DFT results

compound; space group; functional; remark; direction-averaged hole mass mh (harmonic mean) [m0]
BaMoO4; Cmcm; HSE06; doubtful; 5.328